Computed values

With r²SCAN, we obtain for the Si-rich antiphase boundary on (0 0 1) with displacement vector 1/3[0 0 -1] in C11b WSi2 an excess volume per area (against the perfect crystal with as many atoms) of -0.01 Å, a shortest Si-Si distance of 2.54 Å, a shortest Si-W distance of 2.58 Å and a shortest W-W distance of 3.21 Å.
Calculations on the asymmetric 26.5° grain boundary (7 -12 4)/(-13 -6 2) (Σ19) in CsCl-type RuAl with r²SCAN yield an excess volume per area of 0.25 Å, a shortest Al-Al distance of 2.57 Å, a shortest Al-Ru distance of 2.39 Å and a shortest Ru-Ru distance of 2.40 Å.
Calculations on the asymmetric (1 0 1)/(1 1 -2) GB with 90° misorientation in MnP-type RhSi with r²SCAN yield an excess volume per area of 0.12 Å, a shortest Si-Si distance of 2.30 Å, a shortest Si-Rh distance of 2.30 Å and a shortest Rh-Rh distance of 2.65 Å.
With r²SCAN, we obtain for the asymmetric 41.0° grain boundary (1 -11 7)/(3 -3 1) (Σ57) in fcc Ir an excess volume per area of 0.41 Å and a shortest Ir-Ir distance of 2.39 Å.
Calculations on the Al-rich antiphase boundary on (1 1 1) with displacement vector 1/2[1 0 0] in fluorite AuAl2 with r²SCAN yield an excess volume per area (against the perfect crystal with as many atoms) of 0.43 Å, a shortest Al-Al distance of 2.90 Å, a shortest Al-Au distance of 2.53 Å and a shortest Au-Au distance of 4.24 Å.
With r²SCAN, we obtain for the 61° (-5 5 -2)/(-1 1 1) asymmetric grain boundary in θ-CuAl2 an excess volume per area of 0.15 Å, a shortest Al-Al distance of 2.67 Å, a shortest Al-Cu distance of 2.48 Å and a shortest Cu-Cu distance of 2.39 Å.
With r²SCAN, we obtain for the planar fault in ScAl (CsCl prototype, starting configuration 1/2[1 -1 1](1 2 1) APB, resulting shift ≈ [0.57 -0.57 0.57]) (remark: it slid to another displacement vector as it relaxed) an excess volume per area of 0.32 Å, a shortest Al-Al distance of 2.82 Å, a shortest Al-Sc distance of 2.83 Å and a shortest Sc-Sc distance of 3.13 Å.
Calculations on the 45° asymmetrical (-3 0 -1)//(5 -3 4) boundary in C11b-structured MoSi2 with r²SCAN yield an excess volume per area of 0.38 Å, a shortest Si-Si distance of 2.29 Å, a shortest Si-Mo distance of 2.33 Å and a shortest Mo-Mo distance of 3.01 Å.